Computed values

otherwise H-covered Si(001)-2×1, calculated in a cell of four dimers, reaction Cl* + H* → HCl(g) (recombinative desorption) at the two atoms of one dimer (Si-Cl and Si-H), 1.18 nm² surface cell
functional: rev-vdW-DF2//r2SCAN+rVV10
remark: r2SCAN+rVV10 missed its lab check on barriers; no saddle was found
activation energy: 2.82 eV

H/Si0.5Ge0.5(100)-(2×1) (two H per dimer, one on each atom), reaction Si-H* + SiHCl3 → Si-Cl* + SiH2Cl2, 1.22 nm² supercell
functional: rev-vdW-DF2//r2SCAN+rVV10
remark: r2SCAN+rVV10 missed its lab check on barriers; one random arrangement of the alloy
activation energy from the adsorbed state: 1.43 eV
energy of the transition state with respect to the separated reactants: 1.12 eV

bare Ru(0001) surface, reaction SiMe2(C2H4CF3)(NMe2) → SiMe2(C2H4CF3)* + NMe2* (SiMe2(C2H4CF3)(NMe2) = (dimethylamino)dimethyl(3,3,3-trifluoropropyl)silane), 1.01 nm² supercell
functional: RPBE//r2SCAN+rVV10
remark: r2SCAN+rVV10 missed its lab check on barriers; crowded by its periodic images
activation energy from the adsorbed state: 1.40 eV
energy of the transition state with respect to the separated reactants: 2.32 eV

clean (110) surface of GaP, reaction Te (adatom) + P (top layer) → Te (top layer) + P (adatom) (an adatom's exchange into the top layer), 1.25 nm² surface cell
functional: RPBE//r2SCAN+rVV10
remark: not checked against measurements; a lower path may exist
activation energy: 1.77 eV
energy barrier of the reverse step: 1.05 eV

beta-Si3N4 (0001) surface, 6.0 NH2/nm² + 6.0 NH/nm², reaction N-SiCl3* + NH3 → N-SiCl2(NH2)* + HCl (co-reactant's ligand exchange; following N-H* + SiCl4 → N-SiCl3* + HCl; the grafted Si is bonded to one NH of the surface), 1.50 nm² surface cell
functional: rev-vdW-DF2//r2SCAN+rVV10
remark: r2SCAN+rVV10 missed its lab check on barriers
activation barrier relative to the adsorbed state: 0.45 eV
E_TS − E(separated reactants): 0.17 eV
reverse activation barrier measured from the adsorbed final state: 0.93 eV
overall energy barrier including desorption (largest rise from any state to a later one): 1.05 eV

hydroxylated m-HfO2(-111) (2.3 terminal OH nm⁻², 2.3 bridging OH nm⁻²), reaction O-H* + Ru(EtCp)(dmpd) → O-Ru(EtCp)* + Hdmpd (first ligand exchange; dmpd = 2,4-dimethylpentadienyl), 1.31 nm² surface cell
functional: RPBE//r2SCAN+rVV10
remark: r2SCAN+rVV10 missed its lab check on barriers; the saddle may be that of another motion
activation barrier relative to the adsorbed state: 1.02 eV
E_TS − E(separated reactants): 1.47 eV
reverse activation barrier measured from the adsorbed final state: 0.11 eV
overall energy barrier including desorption (largest rise from any state to a later one): 1.98 eV

Cu2O(100) with 5.6 bridging OH per 100 Å² (model for the native oxide on copper), reaction O-H* + HfCl4 → O-HfCl3* + HCl, 1.43 nm² supercell
functional: HSE06-D3(BJ)//r2SCAN+rVV10
remark: r2SCAN+rVV10 missed its lab check on barriers
activation energy from the adsorbed state: 1.00 eV
energy of the transition state with respect to the separated reactants: -0.92 eV

OH-covered a-SiO2 with 4.1 OH nm⁻², reaction O-H* + (O)2Al(OiPr)* → (O)3Al* + iPrOH (later ligand exchange; following O-H* + AlMe2(OiPr) → O-AlMe(OiPr)* + CH4 and then O-H* + O-AlMe(OiPr)* → (O)2Al(OiPr)* + CH4; the grafted Al is bonded to two O, one OH and one Si of the surface), 1.45 nm² surface cell
functional: HSE06-D3(BJ)//r2SCAN+rVV10
remark: r2SCAN+rVV10 missed its lab check on barriers; one patch of a glass that a learned potential made
activation energy: 0.47 eV
reverse activation barrier measured from the adsorbed final state: 0.30 eV
overall energy barrier including desorption (largest rise from any state to a later one): 2.41 eV

amorphous Al2O3 with 7.2 OH per nm², reaction Si(nPr)Cl3 → Si(nPr)Cl2* + Cl* (Si(nPr)Cl3 = trichloro(propyl)silane), 1.11 nm² cell
functional: optB88-vdW//r2SCAN+rVV10
remark: r2SCAN+rVV10 missed its lab check on barriers; includes a surface proton's move; one patch of a glass that a learned potential made; the slab has a lower form
activation energy from the adsorbed state: 0.85 eV

otherwise clean Ge(001)-(2×1) with the first atom dimerised to one B atom, reaction H* + H* → H2(g) (recombinative desorption) at neighbouring atoms of two dimers in one row (Ge-H and Ge-H), 2.56 nm² surface cell
functional: r2SCAN+rVV10
remark: this method missed its lab check on barriers
activation energy: 1.59 eV
reverse activation barrier measured from the adsorbed final state: 0.53 eV

amorphous TiO2 film surface with an areal OH density of 4.1/nm², reaction O-H* + HfCp2Cl2 → O-Hf(C5H5)2Cl* + HCl (HfCp2Cl2 = dichlorobis(cyclopentadienyl)hafnium), 1.46 nm² supercell
functional: r2SCAN+rVV10
remark: this method missed its lab check on barriers; a lower path may exist; one patch of a glass that a learned potential made; the saddle covers only part of the step
activation energy from the adsorbed state: 0.68 eV
energy of the transition state with respect to the separated reactants: -0.74 eV

otherwise H-covered Si(001)-2×1, reaction SiHCl3(g) → SiHCl2* + Cl* (dissociative adsorption; SiHCl2 goes to the Sn atom and Cl to the Si atom) at the two atoms of one dimer (bare Si and bare Sn), 2.36 nm² cell
functional: RPBE//r2SCAN+rVV10
remark: r2SCAN+rVV10 missed its lab check on barriers
activation barrier relative to the adsorbed state: 0.53 eV
E_TS − E(separated reactants): 0.71 eV
energy barrier of the reverse step: 1.68 eV
max(E_j − E_i) over all states i and later states j of the reaction path: 0.71 eV

bare NiSi(010) surface, indexed in Pnma with b as the shortest axis, reaction H2 → H* + H*, 1.13 nm² supercell
functional: RPBE//r2SCAN+rVV10
remark: r2SCAN+rVV10 missed its lab check on barriers; the slab has a lower form
activation energy from the adsorbed state: 0.47 eV
energy of the transition state with respect to the separated reactants: 0.49 eV

clean (100) surface of TiN, reaction Mo(NtBu)2(NMe2)2 → Mo(NtBu)2(NMe2)* + NMe2* (Mo(NtBu)2(NMe2)2 = bis(tert-butylimido)bis(dimethylamido)molybdenum) at a full inhibitor layer of aniline (bound by aniline → C6H6N* + ½ H2; 4.5 per nm²), 1.78 nm² supercell
functional: optB88-vdW//r2SCAN+rVV10
remark: not checked against measurements; from a constrained structure, not a true saddle; its electronic state is in doubt
activation energy from the adsorbed state: 5.52 eV

bare Mo(110) surface, reaction BuSH → SBu* + H* (by S-H scission; BuSH = butanethiol), 1.12 nm² supercell
functional: rev-vdW-DF2//r2SCAN+rVV10
remark: r2SCAN+rVV10 missed its lab check on barriers
activation energy from the adsorbed state: 0.15 eV
energy of the transition state with respect to the separated reactants: -1.70 eV

AlN(10-10), with one NH2 on each top Al and one H on each top N, reaction N-AlMe(OiPr)* + H → N-AlMe* + iPrOH (ligand's removal by a hydrogen atom; following N-H* + AlMe2(OiPr) → N-AlMe(OiPr)* + CH4; the grafted Al is bonded to one N and one NH2 of the surface), 0.93 nm² cell
functional: RPBE//r2SCAN+rVV10
remark: not checked against measurements
activation barrier relative to the adsorbed state: 0.38 eV
E_TS − E(separated reactants): 0.35 eV
reverse activation barrier measured from the adsorbed final state: 0.10 eV
overall energy barrier including desorption (largest rise from any state to a later one): 0.38 eV

P-doped silica glass (PSG, atomic P/Si = 1/8, Si32P4O74 supercell), reaction Si-O + H2O → Si-OH + H-O of one molecule with one Si-O bond, one typical bond, r = 1.62 Å, θ(Si–O–Si) = 137°, nearest neighbors of attacked Si: 4 O, of leaving O: 2 Si
functional: r2SCAN+rVV10
remark: barely checked against measurements; the glass is a bond-switching model; probably about 0.2 eV too low, to judge by coupled cluster on molecules
reaction barrier measured from the molecule's most stable state beside the bond: 1.85 eV

bare Cu(111), etch step CCl4(g) → CCl3 (on 3 Cu) + Cl (on 3 Cu), where the CCl3 is held only through its Cl, with no bond from its C to the surface (CCl4 breaking its C-Cl bond), 0.88 nm² cell
functional: RPBE//r2SCAN+rVV10
remark: not checked against measurements
activation barrier relative to the adsorbed state: 0.17 eV
E_TS − E_separated reactants: 0.77 eV
largest cumulative energy rise between any state and a later one on the reaction pathway: 0.77 eV

amorphous RuO2 film on Ru(0001) bearing 3.8 OH/nm² (model of the native oxide on Ru), reaction O-H* + MoF6 → O-MoF5* + HF, 1.57 nm² supercell
functional: rev-vdW-DF2//r2SCAN+rVV10
remark: r2SCAN+rVV10 missed its lab check on barriers; a higher saddle may lie on the way; a structure isn't fully relaxed; its electronic state is in doubt; one patch of a glass that a learned potential made; the reference surface relaxed to a lower form
activation energy from the adsorbed state: 0.40 eV
energy of the transition state with respect to the separated reactants: -0.75 eV

a-SiCN:H with 39 at.% H (modeled as Si36N22C28H54), reaction Si-N + H2S → Si-SH + H-N of one molecule with one Si-N bond, single representative site, bond length 1.81 Å, nearest neighbors 1 H, 1 N and 2 C for the attacked Si and 3 Si for the leaving N, Si–N–Si angles of 109° and 123° with the breaking bond
functional: PBE0-D3(BJ) on r2SCAN+rVV10 geometries
remark: barely checked against measurements; the glass is a bond-switching model; probably about 0.2 eV too low, to judge by coupled cluster on molecules
reaction barrier measured from the molecule's most stable state beside the bond: 1.10 eV

GaF3(01-12) at its fivefold site, ligand transfer F* + TiCl4 → Cl* + TiFCl3, which hands Cl to a top Ga atom (originally bonded to 5 F), 2.01 nm² cell
functional: ωB97M-V//r2SCAN+rVV10
remark: r2SCAN+rVV10 missed its lab check on barriers; no saddle was found; the ligand ends on another atom
activation barrier relative to the adsorbed state: 1.07 eV
overall barrier including desorption (largest rise from any state to a later one): 1.07 eV

amorphous HfF4, ligand transfer F* + AlCl(CH3)2 → Cl* + AlF(CH3)2, which hands Cl to a top Hf atom (originally bonded to 6 F), 1.39 nm² surface cell
functional: HSE06-D3(BJ)//r2SCAN+rVV10
remark: r2SCAN+rVV10 missed its lab check on barriers; a barrierless path may exist; a ligand has nearly transferred in the adsorbed state; a lower path may exist; much of the barrier may be the way back from a partly reacted state; one site of one small amorphous model
activation barrier relative to the adsorbed state: 0.99 eV
overall barrier including desorption (largest rise from any state to a later one): 1.76 eV

otherwise H-covered (000-1) surface of 4H-SiC, reaction N2(g) → N2* (addition to dangling bonds; one N atom bonds to each site) at two neighbouring top atoms (bare C and bare C), 0.98 nm² surface cell
functional: rev-vdW-DF2//r2SCAN+rVV10
remark: r2SCAN+rVV10 missed its lab check on barriers; a spin crossing wasn't calculated; its electronic state is in doubt
activation barrier relative to the adsorbed state: 0.43 eV
E_TS − E(separated reactants): 0.32 eV
activation energy of the reverse reaction starting from an intermediate: 0.75 eV
max(E_j − E_i) over all states i and later states j of the reaction path: 0.43 eV

amorphous MoO3 with 4.1 OH per nm² (a model of molybdenum's native oxide), reaction hexyne → C6H10* (in which its C bonds to the surface's O; hexyne = 3-hexyne), 1.46 nm² cell
functional: optB88-vdW//r2SCAN+rVV10
remark: r2SCAN+rVV10 missed its lab check on barriers; one patch of a glass that a learned potential made; the path was followed in a higher electronic state
activation energy from the adsorbed state: 0.99 eV
energy of the transition state with respect to the separated reactants: 0.28 eV

Ir(111), with a quarter layer of O in fcc hollows (2×2), etch step *Ir + *OH + HCl(g) → *Ir-Cl + H2O(g) (HCl turning OH into H2O; once the site has reacted with 1 HCl), 1.02 nm² surface cell
functional: r2SCAN+rVV10
remark: not checked against measurements; no saddle was found
E_TS − E_IS: 0.00 eV

bare Al(111) surface, reaction MoF6 → MoF5* + F* (dissociative adsorption), 1.10 nm² surface cell
functional: r2SCAN+rVV10
remark: this method missed its lab check on barriers; a barrierless path may exist
activation barrier relative to the adsorbed state: 0.21 eV
E_TS − E(separated reactants): -3.43 eV
energy barrier of the reverse step: 0.11 eV

a-Si2N2O surface with 1.7 NH2 nm⁻², 3.4 OH nm⁻² and 3.4 NH nm⁻², reaction N-H* + SiH3Cl → N-SiH3* + HCl, 1.18 nm² supercell
functional: r2SCAN+rVV10
remark: this method missed its lab check on barriers; its edge-sharing tetrahedra may be unusually reactive; one patch of a glass that a learned potential made; the saddle may be that of another motion; the slab has a lower form
activation energy from the adsorbed state: 0.61 eV
energy of the transition state with respect to the separated reactants: 0.16 eV

H-terminated Ge(100)-(2×1) (one H per dimer atom), etch step (*Ge)2GeF2 + HF(g) + H2O(g) → (*Ge)GeF3 + *GeH + H2O(g) (HF breaking the Ge-Ge back bond, with H2O as the proton's relay; once the site has reacted with 1 HF), 1.28 nm² surface cell
functional: HSE06-D3(BJ)//r2SCAN+rVV10 with a ωB97M-V cluster correction
remark: r2SCAN+rVV10 missed its lab check on barriers; a lower path may exist
activation barrier relative to the adsorbed reactants: 1.83 eV
energy of the transition state with respect to the infinitely separated reactants: 0.95 eV
E(TS) − E(adsorbed products): 1.36 eV

a-TiSi2O6, reaction Ti-O + H2O → Ti-OH + H-O of one molecule with one Ti-O bond, single typical site, bond length 1.81 Å, target Ti coordination: 4 O, leaving O coordination: 1 Si and 1 Ti, angle to the bond at O: 155°
functional: r2SCAN+rVV10
remark: barely checked against measurements; a learned potential made the glass; other bonds change too; probably about 0.2 eV too low, to judge by coupled cluster on molecules; the search is unsure in glasses with a metal; the attacked bond doesn't fully break
reaction barrier measured from the molecule's most stable state beside the bond: 0.80 eV

otherwise clean In0.25Ga0.75N(10-10), reaction Mg(C5H5)2(g) + NH2* → NH(MgC5H5)* + C5H6(g) (exchange with a surface group; the two bonds swap partners) at a surface Ga atom, a neighbouring N bears H, 1.39 nm² cell
functional: RPBE//r2SCAN+rVV10
remark: not checked against measurements; a higher saddle may lie on the way; a lower path may exist; crowded by its periodic images; one random arrangement of the alloy; the saddle covers only a later part of the step
E_a from the start of the path: 1.50 eV
E_TS − E(separated reactants): 0.74 eV
reverse activation barrier measured from the adsorbed final state: 0.44 eV